Task: estimate the optB88-vdW result for La2ZnCd (space group Pmm2) (constrained to the La2ZnIn lattice).
Answer: theoretical band gap 0.00 eV

Task: estimate the r²SCAN result for PNO (space group Cc) (+3% equibiaxial strain in (001)) (remark: without LO-TO splitting).
Answer: highest-frequency Γ mode without LO–TO splitting 1332 cm-1

Q: What does HSE06 give for YCu3Al2 (space group Cmmm)?
A: The DOS near E_F (about ±0.2 eV) is 0.333 states/eV per atom.

Task: estimate the r²SCAN+rVV10 result for Co4S3OCl4 (space group P3m1).
Answer: volume 16.5 Å^3/atom

Task: estimate the PBEsol result for Ni5AuAg2 (space group Fmm2).
Answer: volume 12.8 Å^3/atom

Task: estimate the r²SCAN result for GeSi5C5Sn (space group P3m1) (at 5 GPa).
Answer: volume 12.3 Å^3/atom

Task: estimate the HSE06 result for SrCa3S4 (space group Cmmm).
Answer: theoretical band gap 3.40 eV

Q: What does B3PW91 give for Sr2CdO3 (space group I4/mmm) (at a pressure of 16 GPa)?
A: The theoretical smallest direct gap is 4.092 eV.